Computed values

Crystal & Case & Functional & Remark & Cl 2p3/2 binding energy (referenced to the vacuum level of the adsorbate-free surface, calibrated to one measured line) [eV] \\
\hline
H/Si(100)-(2×1) (1 ML, one H per dimer atom) & Cl atom (bonded to Mo; Cl-Mo 2.27 Å) of intact adsorbed MoOCl4, areal coverage of 0.85 per square nanometer & PBEsol ΔSCF on r²SCAN+rVV10 geometries & its lab check passed, but had no case like this; partly dissociated, with a bond stretched by over 18%; at best metastable, as a reacted form is lower; a bond of the surface opens & 203.07 \\